free-standing (101) slab of tetragonal (P42/nmc) ZrO₂ with 6 cation layers, indexed using lattice constants 3.6 × 3.6 × 5.2 Å, uncoated, 1 V_O and 2 Zr-site Al per lateral cell of 45 Å², dopants confined to the outermost cation plane by r2SCAN+rVV10 (remark: not checked against measurements) -> Al solution energy referenced to α-Al2O3 and m-ZrO₂ 0.650 eV per Al, dopant-induced shift in the vacuum-level step ΔE_vac (dopant side minus far side) 0.08 eV